Computed values

GGA-PBE gives HfSeN2S (No. 119) a mean density of states in a window of roughly ±0.2 eV centred on E_F of 0.650 states/eV per atom.

GGA-PBEsol gives Ni2NH (No. 115) (P = 16 GPa) (remark: doubtful) a mean density of states in a window of roughly ±0.2 eV centred on E_F of 0.206 states/eV per atom.

GGA-PBE gives Re2CoSi (F-43m) (on the lattice of Mn2CoSi) a mean density of states in a window of roughly ±0.2 eV centred on E_F of 0.775 states/eV per atom, a ⟨v_F⟩ of 2.763 10⁵ m/s, an electron spin polarization in an energy window around E_F of -18.18 %, an elastic stiffness constant C11 of 509.6 GPa, an elastic stiffness constant C12 of 604.4 GPa and an elastic stiffness constant C44 of 163.5 GPa.

LDA (VWN) predicts that Pt3TeSe5 (No. 156) has a mean density of states in a window of roughly ±0.2 eV centred on E_F of 0.332 states/eV per atom.